DFT results

crystal, case, method, remark, result
bare RuO₂(110) surface, "ordered monolayer of the phosphonic acid C6H7O3P (R-PO(OH)2 → RPO3H* + H*, R = phenyl, H* on a surface anion), molecules packed at 5.1 per nm², 2 to a cell", rev-vdW-DF2, "this kind of calculation missed its lab check; r2SCAN+rVV10's magnetism here may be an artefact; such changes were mostly too negative; not every molecule is bonded to the surface; protons moved, so the layer isn't quite the equation's product; without spin, though the layer may be magnetic", ΔΦ -1.22 eV
bare MgO(100) surface, "ordered monolayer of the sulfonic acid C10H5F17O3S (R-SO3H → RSO3* + H*, R = 1H,1H,2H,2H-perfluorodecyl, H* on a surface anion), molecules packed at 2.84 per nm², 1 to a cell", BEEF-vdW on rev-vdW-DF2 geometries, this kind of calculation missed its lab check; such changes were mostly too negative, "work function shift ΔΦ on coating (vacuum-level step, excluding band bending) 1.94 eV"
clean Al(111) single-crystal surface, "ordered monolayer of the carboxylic acid C19H38O2 (R-COOH → RCOO* + ½ H2, R = octadecyl), molecules packed at 4.84 per nm², 1 to a cell", optB88-vdW on rev-vdW-DF2 geometries, this kind of calculation missed its lab check; such changes were mostly too negative; noisy by about 0.05 eV; a thicker slab binds a little more weakly, ΔΦ -1.84 eV
bare TiC(100) surface, "ordered monolayer of the amine C12H27N (R-NH2 → RNH2*, R = dodecyl), molecules packed at 3.57 per nm², 1 to a cell", rev-vdW-DF2, this kind of calculation missed its lab check; such changes were mostly too negative, ΔΦ -1.99 eV
"bare tetragonal SrTiO3(001), SrO-ended", "ordered monolayer of the amine C6H7N (R-NH2 → RNH2*, R = phenyl), molecules packed at 2.2 per nm², 2 to a cell", rev-vdW-DF2, "this kind of calculation missed its lab check; such changes were mostly too negative; protons moved, so the layer isn't quite the equation's product", "work function shift ΔΦ on coating (vacuum-level step, excluding band bending) 0.94 eV"
bare Ag(111), "ordered monolayer of the amine C4H11N (R-NH2 → RNH2*, R = butyl), 5.56 molecules per nm², 2 per cell", optB88-vdW on rev-vdW-DF2 geometries, this kind of calculation missed its lab check; such changes were mostly too negative; noisy by about 0.05 eV; not every molecule is bonded to the surface, ΔΦ -1.84 eV
"bare WC(0001), ending in W", "ordered monolayer of the amine C18H39N (R-NH2 → RNH2*, R = octadecyl), 4.55 molecules per nm², 1 per cell", optB88-vdW on rev-vdW-DF2 geometries, this kind of calculation missed its lab check; such changes were mostly too negative; noisy by about 0.05 eV, ΔΦ -2.82 eV
unpassivated (110) face of rutile-structured SnO₂, "ordered monolayer of the phosphonic acid C11H25O4P (R-PO(OH)2 → RPO3H* + H*, R = 11-hydroxyundecyl, H* on a surface anion), molecules packed at 2.33 per nm², 1 to a cell", BEEF-vdW on rev-vdW-DF2 geometries, "this kind of calculation missed its lab check; sensitive to the slab's thickness; such changes were mostly too negative; protons moved, so the layer isn't quite the equation's product", "work function shift ΔΦ on coating (vacuum-level step, excluding band bending) -1.15 eV"
bare Ni(111), "ordered monolayer of the alkyne C8H6 (R-C≡CH → RCC* + ½ H2, R = phenyl), 3.21 molecules per nm², 1 per cell", BEEF-vdW on rev-vdW-DF2 geometries, this kind of calculation missed its lab check; such changes were mostly too negative, ΔΦ -1.06 eV
bare (0001)-oriented α-Al₂O₃ substrate, "ordered monolayer of the thiol C18H38S (R-SH → RS* + H*, R = octadecyl, H* on a surface anion), molecules packed at 2.56 per nm², 1 to a cell", BEEF-vdW on rev-vdW-DF2 geometries, this kind of calculation missed its lab check; such changes were mostly too negative, "work function shift ΔΦ on coating (vacuum-level step, excluding band bending) 0.89 eV"
bare ZrN(100) surface, "ordered monolayer of the thiol C10H5F17S (R-SH → RS* + ½ H2, R = 1H,1H,2H,2H-perfluorodecyl), molecules packed at 3.82 per nm², 2 to a cell", r2SCAN+rVV10 on rev-vdW-DF2 geometries, this kind of calculation missed its lab check; such changes were mostly too negative, ΔΦ 2.74 eV
clean Co(0001) single-crystal surface, "ordered monolayer of the amine C10H6F17N (R-NH2 → RNH2*, R = 1H,1H,2H,2H-perfluorodecyl), molecules packed at 2.72 per nm², 1 to a cell", r2SCAN+rVV10 on rev-vdW-DF2 geometries, this kind of calculation missed its lab check; such changes were mostly too negative, ΔΦ -1.17 eV
clean Pd(111) single-crystal surface, "ordered monolayer of the phosphonic acid C6H7O3P (R-PO(OH)2 → RPO3H* + ½ H2, R = phenyl), molecules packed at 4.36 per nm², 2 to a cell", BEEF-vdW on rev-vdW-DF2 geometries, "this kind of calculation missed its lab check; r2SCAN+rVV10's magnetism here may be an artefact; such changes were mostly too negative; without spin, though the layer may be magnetic", ΔΦ -1.57 eV
clean Ru(0001) single-crystal surface, "ordered monolayer of the sulfonic acid C10H5F17O3S (R-SO3H → RSO3* + ½ H2, R = 1H,1H,2H,2H-perfluorodecyl), molecules packed at 2.27 per nm², 1 to a cell", optB88-vdW on rev-vdW-DF2 geometries, this kind of calculation missed its lab check; such changes were mostly too negative; noisy by about 0.05 eV, ΔΦ -0.79 eV
bare Rh(111), "ordered monolayer of the thiol C7H8S (R-SH → RS* + ½ H2, R = benzyl), 4.6 molecules per nm², 2 per cell", rev-vdW-DF2, this kind of calculation missed its lab check; such changes were mostly too negative, ΔΦ -1.63 eV
bare β-Mo2N(001), "ordered monolayer of the thiol C12H26S (R-SH → RS* + ½ H2, R = dodecyl), 5.54 molecules per nm², 1 per cell", optB88-vdW on rev-vdW-DF2 geometries, this kind of calculation missed its lab check; r2SCAN+rVV10's magnetism here may be an artefact; such changes were mostly too negative; noisy by about 0.05 eV, ΔΦ -0.66 eV
clean Ti(0001) single-crystal surface, "ordered monolayer of the amine C6H7N (R-NH2 → RNH2*, R = phenyl), molecules packed at 4.49 per nm², 2 to a cell", r2SCAN+rVV10 on rev-vdW-DF2 geometries, "this kind of calculation missed its lab check; r2SCAN+rVV10's magnetism here may be an artefact; such changes were mostly too negative; not every molecule is bonded to the surface; a ring has leant over, and binds through its carbons; without spin, though the layer may be magnetic", ΔΦ -2.03 eV
"Si(111), with one OH on each top Si atom", "ordered monolayer of the aminosilane C8H21NSi (O-H* + R-SiMe2(NMe2) → O-SiMe2R* + HNMe2, R = butyl), molecules packed at 2.23 per nm², 2 to a cell", r2SCAN+rVV10 on rev-vdW-DF2 geometries, this kind of calculation missed its lab check; such changes were mostly too negative, "work function shift ΔΦ on coating (vacuum-level step, excluding band bending) -0.13 eV"
bare AlN(101̄0) surface, "ordered monolayer of the carboxylic acid C12H24O2 (R-COOH → RCOO* + H*, R = undecyl, H* on a surface anion), molecules packed at 3.24 per nm², 1 to a cell", rev-vdW-DF2, this kind of calculation missed its lab check; such changes were mostly too negative, "work function shift ΔΦ on coating (vacuum-level step, excluding band bending) -1.48 eV"
clean Nb(110) single-crystal surface, "ordered monolayer of the carboxylic acid C9H18O2 (R-COOH → RCOO* + ½ H2, R = octyl), molecules packed at 5.21 per nm², 2 to a cell", BEEF-vdW on rev-vdW-DF2 geometries, "this kind of calculation missed its lab check; such changes were mostly too negative; a carboxylate has bent over, and binds through its carbon too", ΔΦ -1.01 eV
bare Au(111), "ordered monolayer of the phosphonic acid C11H23O3P (R-PO(OH)2 → RPO3H* + ½ H2, R = undec-10-enyl), 3.43 molecules per nm², 1 per cell", BEEF-vdW on rev-vdW-DF2 geometries, this kind of calculation missed its lab check; such changes were mostly too negative; without the herringbone reconstruction, ΔΦ -0.42 eV
bare w-ZnO(101̄0), "ordered monolayer of the phosphonic acid C11H26NO3P (R-PO(OH)2 → RPO3H* + H*, R = 11-aminoundecyl, H* on a surface anion), molecules packed at 2.98 per nm², 1 to a cell", rev-vdW-DF2, this kind of calculation missed its lab check; such changes were mostly too negative, "work function shift ΔΦ on coating (vacuum-level step, excluding band bending) -1.38 eV"
bare Cu(110), "ordered monolayer of the amine C4H11N (R-NH2 → RNH2*, R = butyl), 4.46 molecules per nm², 2 per cell", optB88-vdW on rev-vdW-DF2 geometries, this kind of calculation missed its lab check; such changes were mostly too negative; noisy by about 0.05 eV; a thicker slab binds a little more weakly, ΔΦ -2.50 eV
bare GaN(101̄0) surface, "ordered monolayer of the carboxylic acid C12H25NO2 (R-COOH → RCOO* + H*, R = 11-aminoundecyl, H* on a surface anion), molecules packed at 3.04 per nm², 1 to a cell", BEEF-vdW on rev-vdW-DF2 geometries, this kind of calculation missed its lab check; such changes were mostly too negative, "work function shift ΔΦ on coating (vacuum-level step, excluding band bending) -1.36 eV"
Ge(111) with every atop Ge site capped by one H atom, "ordered monolayer of the alkyne C10H18 (Ge-H* + R-C≡CH → Ge-CH=CHR*, R = octyl), molecules packed at 4.81 per nm², 2 to a cell", rev-vdW-DF2, this kind of calculation missed its lab check; such changes were mostly too negative, "work function shift ΔΦ on coating (vacuum-level step, excluding band bending) -1.07 eV"
"bare CoSi2(111), ending in a Si-Co-Si trilayer", "ordered monolayer of the carboxylic acid C11H5F17O2 (R-COOH → RCOO* + ½ H2, R = 1H,1H,2H,2H-perfluorodecyl), molecules packed at 3.28 per nm², 2 to a cell", r2SCAN+rVV10 on rev-vdW-DF2 geometries, this kind of calculation missed its lab check; such changes were mostly too negative, ΔΦ -0.55 eV
clean Mo(110) single-crystal surface, "ordered monolayer of C6H6O (R-OH → RO* + ½ H2, R = phenyl), molecules packed at 4.77 per nm², 2 to a cell", BEEF-vdW on rev-vdW-DF2 geometries, this kind of calculation missed its lab check; such changes were mostly too negative, ΔΦ -1.41 eV
"hydroxylated monoclinic HfO2(001), with 7.6 bridging OH per nm²", "ordered monolayer of the aminosilane C12H29NSi (O-H* + R-SiMe2(NMe2) → O-SiMe2R* + HNMe2, R = octyl), 2.53 molecules per nm², 2 per cell", rev-vdW-DF2, this kind of calculation missed its lab check; such changes were mostly too negative, "work function shift ΔΦ on coating (vacuum-level step, excluding band bending) -0.37 eV"
bare TiN(100) surface, "ordered monolayer of the alcohol C18H38O (R-OH → RO* + ½ H2, R = octadecyl), molecules packed at 4.48 per nm², 2 to a cell", r2SCAN+rVV10 on rev-vdW-DF2 geometries, this kind of calculation missed its lab check; such changes were mostly too negative, ΔΦ 0.28 eV
clean monoclinic ZrO₂(1̄11), "ordered monolayer of the alcohol C10H5F17O (R-OH → RO* + H*, R = 1H,1H,2H,2H-perfluorodecyl, H* on a surface anion), molecules packed at 2.25 per nm², 1 to a cell", BEEF-vdW on rev-vdW-DF2 geometries, this kind of calculation missed its lab check; such changes were mostly too negative, "work function shift ΔΦ on coating (vacuum-level step, excluding band bending) -0.94 eV"
bare RuAl(110) surface, "ordered monolayer of the phosphonic acid C10H6F17O3P (R-PO(OH)2 → RPO3H* + ½ H2, R = 1H,1H,2H,2H-perfluorodecyl), molecules packed at 2.66 per nm², 1 to a cell", r2SCAN+rVV10 on rev-vdW-DF2 geometries, this kind of calculation missed its lab check; r2SCAN+rVV10's magnetism here may be an artefact; such changes were mostly too negative, ΔΦ -0.80 eV
unpassivated (110) face of rutile-structured TiO₂, "ordered monolayer of the carboxylic acid C8H8O2 (R-COOH → RCOO* + H*, R = benzyl, H* on a surface anion), molecules packed at 5.23 per nm², 2 to a cell", r2SCAN+rVV10 on rev-vdW-DF2 geometries, "this kind of calculation missed its lab check; sensitive to the slab's thickness; such changes were mostly too negative; not every molecule is bonded to the surface; protons moved, so the layer isn't quite the equation's product", "work function shift ΔΦ on coating (vacuum-level step, excluding band bending) -1.90 eV"